cyclo[C(C(CH2)2)CCHC(CH3)CHCH]* → cyclo[C(C(CH)(CH2))CCHC(CH3)CHCH]* + H* on Ru(10-15) by harmonic transition-state theory on optB88-vdW//rev-vdW-DF2 (remark: the same calculation in rev-vdW-DF2 missed its lab check on barriers) => log10 of the forward rate constant in s⁻¹ (200 °C) 9.2, log10 of the forward rate constant in s⁻¹ (300 °C) 10.0, log10 of the forward rate constant in s⁻¹ (400 °C) 10.5, log10 of the backward rate constant in s⁻¹ (300 °C, per site at unit coverages) 5.7